Computed values

| crystal | symmetry | functional | effective mass of electrons [m_e] |
|---|---|---|---|
| LiGe2N3 | Cmc21, orthorhombic | LDA | 0.32 |
| ordered ZrSi0.5Ge1.5N4 | Cm, monoclinic | GLLB-SC | 0.19 |
| YGaO3 | R-3c, rhombohedral | r²SCAN | 0.51 |
| ordered Sc0.4Ga0.2Al0.4N | R-3m, rhombohedral | LDA | 0.36 |